Simulation summary

1. NbW (space group P4/nmm), (001) surface, 6.5 Å film: TM work function Φ 4.0 eV
2. InSb3S6 (space group #11): rVV10 (remark: without LO-TO splitting) highest Γ-point phonon frequency 284 cm⁻¹
3. CaMgNbN3 (space group #5): TPSS (remark: doubtful: the cell and its end members may not have kept one structure) formation energy referenced to the C2/c phases of Ca2NbN3 and Mg2NbN3 66.20 meV/atom
4. Hf2Zr2Co2In5 (space group #10), neutral In-on-Hf antisite defect, 33-atom cell: HSE06 density of states within about 0.4 eV of the Fermi energy 0.360 states/eV per atom